Computed values

chalcopyrite ZnGeSb₂; r2SCAN+rVV10; largest eigenvalue of κ_lat (r2SCAN, phonon BTE, T = 300 K) 16.93 W/(m·K)
Ca2MgTe3 (P2/m), (101) surface; r2SCAN+rVV10; surface energy per unit area 0.52 J/m^2
ErHSe (P6̄m2, No. 187); hybrid DFT (HSE06); κL along a at room temperature (HSE06, BTE) 21.71 W/(m·K); HSE06-BTE κl ∥ b at room temperature 21.71 W/(m·K); HSE06 lattice thermal conductivity κ_lat in the c direction at room temperature from the phonon Boltzmann equation 18.01 W/(m·K); Λ50 at room temperature (phonon BTE, HSE06) 63.6 nm; isotopically pure mean κL at room temperature (HSE06, BTE) 22.99 W/(m·K); fraction of the scattering of heat-carrying phonons arising from four-phonon (4ph) processes in an HSE06 Boltzmann transport calculation at room temperature 8.9 %
Si₇P₈ (C2/m, No. 12); HSEsol; magnetic moment 0.00 μ_B/atom
Ag₈Nb₉S₁₇F (P6₃mc, No. 186); r2SCAN+rVV10; magnetic moment 0.00 μ_B/atom
Sc3ZrC2N2 (P4/mmm); DFT (r2SCAN); E_f -1.36 eV atom⁻¹
Zr₃SnO₈ (P4̄3m, No. 215); DFT (r2SCAN); magnetic moment 0.00 μ_B/atom
Mg2Ni9Zn2Ga6 (R-3m); DFT (r2SCAN); electrical resistivity due to phonon scattering at room temperature along the least resistive direction 4.91 micro-ohm cm; maximum-to-minimum directional resistivity ratio 5.90; phonon-limited resistivity at 77 K from the Ziman formula (r2SCAN) 1.67 micro-ohm cm; temperature coefficient of resistivity (TCR) due to electron-phonon scattering at room temperature, calculated with r2SCAN 0.365 % per K; τ_Drude (300 K, r2SCAN) 17.9 fs; unscreened plasma frequency ωp from the r²SCAN functional 4.98 eV
PbBiMnO₄ (Pbam, No. 55); DFT (r2SCAN); E_f -1.54 eV atom⁻¹
CoRh₂ (Cm, No. 8); DFT (r2SCAN); largest atom-resolved magnetic moment 2.25 μB; μ_0M_s 0.98 T; spin polarization ratio at the Fermi energy (absolute value) 8 %; ferromagnetic stabilization energy relative to the lowest competing magnetic order 35 meV per magnetic atom
monoclinic ZrMo₂O₈ (C2/c, No. 15); vdW-DF3-opt2; E_f -2.50 eV atom⁻¹
CdP (Pbca, No. 61), temperature: 900, bands: hse06, carriers: electrons, doping: 19; r2SCAN's bands fitted to HSE06's (with spin-orbit coupling); input bandgap (HSE06+SOC) 1.14 eV
Ge₂SeS (P2₁/m, No. 11), start: HSE06; G₀W₀@HSE06 with spin-orbit coupling; class margin from G₀W₀ quasiparticle energies 0.47 eV; E_inv (G0W0, negative for inverted bands) 0.47 eV
Ca₂BeSi₃ (202̄1) (P6/mmm, No. 191); DFT (r2SCAN); surface energy per unit area 0.95 J/m^2
MoSe₂ (P6̄m2, No. 187); r2SCAN+rVV10; shear modulus μ 33 GPa; Young's modulus 82 GPa
SrZnSb₂ (Pnma, No. 62); r2SCAN+rVV10; magnetic moment 0.00 μ_B/atom